Simulation summary

transition-state theory on HSE06-D3(BJ)//r2SCAN+rVV10 with a CCSD(T) cluster correction predicts that the reaction BH3(g) + Cl* → BH2* + HCl(g) (exchange with a surface group; the two bonds swap partners) at a surface Ge atom next to Si on chlorine-terminated Si(001)-2×1 surface (2.36 nm² cell) (remark: not checked against measurements) has a common logarithm of the reaction rate in s⁻¹ per open site under 1 Torr of reactant gas at 400 °C of -11.1, a common logarithm of the reaction rate in s⁻¹ per open site under 1 Torr of reactant gas at 600 °C of -7.9, a common logarithm of the reaction rate in s⁻¹ per open site under 1 Torr of reactant gas at 800 °C of -5.8 and a common logarithm of the reaction rate in s⁻¹ per open site under 1 Torr of reactant gas at 1000 °C of -4.4.

transition-state theory on HSE06-D3(BJ)//r2SCAN+rVV10 predicts that the etch step (*Ge)(*GeH)2GeH + HCl(g) → (*Ge)(*GeH)2GeCl + H2(g) (HCl replacing H) on Ge(110) with a single hydrogen atom chemisorbed on each first-layer germanium atom (1.36 nm² cell) (remark: r2SCAN+rVV10 missed its lab check on barriers) has a log10 of the elementary-step rate per free surface site in s⁻¹ from the gas at p = 1 Torr and T = 25 °C of -17.1, a log10 of the elementary-step rate per free surface site in s⁻¹ from the gas at p = 1 Torr and T = 250 °C of -8.3, a log10 of the elementary-step rate per free surface site in s⁻¹ from the gas at p = 1 Torr and T = 600 °C of -3.5, a log10(k/s⁻¹) for barrier crossing from the adsorbed state at 25 °C of -10.9 and a log10(k/s⁻¹) for barrier crossing from the adsorbed state at 250 °C of -1.1.

transition-state theory on HSE06-D3(BJ)//r2SCAN+rVV10 gives the etch step (*O)Si(OH)3 + H3PO4(g) → *OH + Si(OH)3(OPO(OH)2)(g) (H3PO4 breaking the last Si-O back bond; once the site has reacted with 2 H2O) on amorphous SiO₂ surface with a coverage of 4.1 OH/nm² (at the Si that starts bonded to O at 1.61, O at 1.61, O at 1.63 and O at 1.65 Å, whose 1.63 Å bond breaks, 1.45 nm² cell) (remark: r2SCAN+rVV10 missed its lab check on barriers; a higher saddle may lie on the way; one patch of a glass that a learned potential made; one site of one small amorphous model; the products lie above the transition state; the surface is metastable, as it has a lower form) a log10 of the elementary-step rate per free surface site in s⁻¹ from the gas at p = 1 Torr and T = 600 °C of -4.9, a log10(k/s⁻¹) for barrier crossing from the adsorbed state at 25 °C of -21.7, a log10(k/s⁻¹) for barrier crossing from the adsorbed state at 250 °C of -7.8 and a log10(k/s⁻¹) for barrier crossing from the adsorbed state at 600 °C of -0.4.

transition-state theory on rev-vdW-DF2//r2SCAN+rVV10 predicts that the reaction H(g) + CH3* → CH2* + H2(g) (abstraction by a radical) at a surface C atom on otherwise H-covered diamond(111) (a neighbouring C bears H, 0.88 nm² cell) (remark: r2SCAN+rVV10 missed its lab check on barriers) has a common logarithm of the barrier-crossing frequency per free site, in s⁻¹, from the gas at 1 Torr and 700 °C of 4.7, a common logarithm of the barrier-crossing frequency per free site, in s⁻¹, from the gas at 1 Torr and 900 °C of 4.8 and a common logarithm of the barrier-crossing frequency per free site, in s⁻¹, from the gas at 1 Torr and 1100 °C of 4.9.

transition-state theory on HSE06-D3(BJ)//r2SCAN+rVV10 with a ωB97M-V cluster correction predicts that the reaction Si-H* + SiH4 → Si-SiH3* + H2 (ligand exchange on a hydrogen-ended surface) on H:Si(100)-2×1 with both atoms of every dimer singly terminated (1.18 nm² cell) (remark: not checked against measurements) has a common logarithm of the reaction rate in s⁻¹ per open site under 1 Torr of reactant gas at 100 °C of -31.5, a common logarithm of the reaction rate in s⁻¹ per open site under 1 Torr of reactant gas at 200 °C of -24.1, a common logarithm of the reaction rate in s⁻¹ per open site under 1 Torr of reactant gas at 300 °C of -19.3, a common logarithm of the reaction rate in s⁻¹ per open site under 1 Torr of reactant gas at 400 °C of -15.9, a log10(k/s⁻¹) from the adsorbed state at 100 °C of -25.8 and a log10(k/s⁻¹) from the adsorbed state at 200 °C of -17.8.

transition-state theory on rev-vdW-DF2//r2SCAN+rVV10 gives the reaction H(g) + CH3* → CH2* + H2(g) (abstraction by a radical) at a surface Si atom at a step's edge on otherwise H-covered 4H-SiC(000-1) with bilayer steps (a neighbouring Si bears H, 2.62 nm² cell) (remark: r2SCAN+rVV10 missed its lab check on barriers; a barrierless path may exist) a common logarithm of the barrier-crossing frequency per free site, in s⁻¹, from the gas at 1 Torr and 1100 °C of 5.5.

transition-state theory on HSE06-D3(BJ)//r2SCAN+rVV10 predicts that the etch step CH3Cl(g) → CH3 (on 1 O) + Cl (on 1 Ti) (CH3Cl breaking its C-Cl bond) on bare TiO₂-terminated tetragonal SrTiO₃(001) (1.21 nm² cell) (remark: not checked against measurements) has a log10 of the gas-surface reaction rate per open site in s⁻¹ at 1 Torr and 250 °C, gas phase as the initial state of -6.9, a log10 of the gas-surface reaction rate per open site in s⁻¹ at 1 Torr and 600 °C, gas phase as the initial state of -3.5, a log10(k/s⁻¹) from the adsorbed state at 25 °C of -13.5, a log10(k/s⁻¹) from the adsorbed state at 250 °C of -2.7 and a log10(k/s⁻¹) from the adsorbed state at 600 °C of 3.1.

transition-state theory on r2SCAN+rVV10 gives the reaction Al(CH3)3(g) → Al(CH3)2* + CH3* (dissociative adsorption) at the two atoms of one dimer (bare As and bare As) on bare GaAs(001)-β2(2×4) (the dimer is a top one, 2.55 nm² cell) (remark: this method missed its lab check on barriers; a higher saddle may lie on the way) a common logarithm of the barrier-crossing frequency per free site, in s⁻¹, from the gas at 1 Torr and 400 °C of -5.0, a common logarithm of the barrier-crossing frequency per free site, in s⁻¹, from the gas at 1 Torr and 550 °C of -4.0, a common logarithm of the barrier-crossing frequency per free site, in s⁻¹, from the gas at 1 Torr and 700 °C of -3.2, a log10(k/s⁻¹) from the adsorbed state at 400 °C of -0.3, a log10(k/s⁻¹) from the adsorbed state at 550 °C of 2.2 and a log10(k/s⁻¹) from the adsorbed state at 700 °C of 3.9.

transition-state theory on HSE06-D3(BJ)//r2SCAN+rVV10 gives the etch step (*N)2(*NH)Si(OH) + H2O(g) → (*N)2Si(OH)2···*NH2 (H2O adding across the Si-N back bond (to *NH), with a neighbouring group of the surface as the proton's relay) on β-Si3N4(0001) with 6.0 OH and 6.0 NH per nm² (1.50 nm² cell) (remark: r2SCAN+rVV10 missed its lab check on barriers; the surface is metastable, as it has a lower form) a log10 of the elementary-step rate per free surface site in s⁻¹ from the gas at p = 1 Torr and T = 25 °C of -21.0, a log10 of the elementary-step rate per free surface site in s⁻¹ from the gas at p = 1 Torr and T = 250 °C of -11.6, a log10 of the elementary-step rate per free surface site in s⁻¹ from the gas at p = 1 Torr and T = 600 °C of -6.5, a log10(k/s⁻¹) for barrier crossing from the adsorbed state at 25 °C of -19.2, a log10(k/s⁻¹) for barrier crossing from the adsorbed state at 250 °C of -6.1 and a log10(k/s⁻¹) for barrier crossing from the adsorbed state at 600 °C of 0.7.

transition-state theory on RPBE//r2SCAN+rVV10 gives the etch step *NH + HBr(g) → Br (on 1 Ga) + *NH-H (HBr splitting its H-Br bond) on GaN(101̄0) with all outermost Ga and N atoms singly capped by F and H respectively (0.99 nm² cell) (remark: not checked against measurements) a log10 of the elementary-step rate per free surface site in s⁻¹ from the gas at p = 1 Torr and T = 25 °C of -33.5, a log10 of the elementary-step rate per free surface site in s⁻¹ from the gas at p = 1 Torr and T = 250 °C of -18.1 and a log10 of the elementary-step rate per free surface site in s⁻¹ from the gas at p = 1 Torr and T = 600 °C of -9.8.

transition-state theory on ωB97M-V//r2SCAN+rVV10 predicts that the ligand transfer F* + GeCl4 → Cl* + GeFCl3, which hands Cl to a top Hf atom (originally bonded to 5 F and 3 O) on fluorinated monoclinic HfO2(-111), with 18.3 F per nm² (1.31 nm² cell) (remark: r2SCAN+rVV10 missed its lab check on barriers; the products lie above the transition state; the starting site has a lower form; the surface is metastable, as it has a lower form) has a log10 of the gas-surface reaction rate per open site in s⁻¹ at 1 Torr and 150 °C, gas phase as the initial state of -6.6, a log10 of the gas-surface reaction rate per open site in s⁻¹ at 1 Torr and 250 °C, gas phase as the initial state of -5.3, a log10 of the gas-surface reaction rate per open site in s⁻¹ at 1 Torr and 350 °C, gas phase as the initial state of -4.3, a log10(k/s⁻¹) from the adsorbed state at 150 °C of -1.1, a log10(k/s⁻¹) from the adsorbed state at 250 °C of 1.2 and a log10(k/s⁻¹) from the adsorbed state at 350 °C of 2.8.

transition-state theory on HSE06-D3(BJ)//r2SCAN+rVV10 predicts that the reaction Ge2H6(g) → GeH3* + GeH3* (dissociative adsorption; GeH3 goes to the Si atom and GeH3 to the As atom) at the two atoms of one dimer (bare Si and bare As) on H-terminated Si(001)-(2×1) except at the reaction site (2.36 nm² cell) (remark: r2SCAN+rVV10 missed its lab check on barriers) has a common logarithm of the barrier-crossing frequency per free site, in s⁻¹, from the gas at 1 Torr and 400 °C of 1.3, a common logarithm of the barrier-crossing frequency per free site, in s⁻¹, from the gas at 1 Torr and 600 °C of 1.5, a common logarithm of the barrier-crossing frequency per free site, in s⁻¹, from the gas at 1 Torr and 800 °C of 1.7, a common logarithm of the barrier-crossing frequency per free site, in s⁻¹, from the gas at 1 Torr and 1000 °C of 1.9, a log10(k/s⁻¹) from the adsorbed state at 400 °C of 7.7 and a log10(k/s⁻¹) from the adsorbed state at 600 °C of 8.8.

transition-state theory on rev-vdW-DF2//r2SCAN+rVV10 predicts that the ligand transfer Cl* + HI → I* + HCl, which hands I to a top Ni atom (originally bonded to 5 Cl) on (101̄4) facet of NiCl₂ (1.44 nm² cell) (remark: r2SCAN+rVV10 missed its lab check on barriers; the saddle may be that of another motion) has a log10 of the gas-surface reaction rate per open site in s⁻¹ at 1 Torr and 150 °C, gas phase as the initial state of -3.5, a log10 of the gas-surface reaction rate per open site in s⁻¹ at 1 Torr and 250 °C, gas phase as the initial state of -2.4, a log10 of the gas-surface reaction rate per open site in s⁻¹ at 1 Torr and 350 °C, gas phase as the initial state of -1.6, a log10(k/s⁻¹) from the adsorbed state at 150 °C of 1.9, a log10(k/s⁻¹) from the adsorbed state at 250 °C of 3.8 and a log10(k/s⁻¹) from the adsorbed state at 350 °C of 5.0.